Calculations on an interstitial Zr atom (Zr_i) in diamond cubic silicon [Fd-3m, cubic] (charge +1, spin 3/2, about Td symmetry, nucleus: Si with 4 Si at 2.34 to 2.36 Å, 4.54 Å from the atom with the most spin, mean of 12 alike) with DD-PBE0 on HSE06 geometries (remark: the isotropic part lacks core polarization) yield a Fermi-contact hyperfine coupling a for silicon-29 of -5.00 MHz and an anisotropic part b of the silicon-29 hyperfine interaction (where A∥ = a + 2b) of -0.09 MHz.

Calculations on interstitial C (C_i) in 4H-silicon carbide (4H polytype, charge 0, spin 1, about Cs symmetry, nucleus: Si with 4 C at 1.78 to 1.88 Å, 1.78 Å from the atom with the most spin, mean of 2 alike) with HSE06 (remark: the isotropic part lacks core polarization) yield a Fermi-contact hyperfine coupling a for silicon-29 of -42.2 MHz and an anisotropic part b of the silicon-29 hyperfine interaction (where A∥ = a + 2b) of -3.97 MHz.